[hybrid DFT (HSE06)] Mn1 Ni1 S4 (C2/m, #12): density of states within about 0.2 eV of the Fermi energy = 0.130 states/eV per atom, spin polarization around the Fermi energy = 95.59 %, max. atomic spin moment m_s = 3.342 μB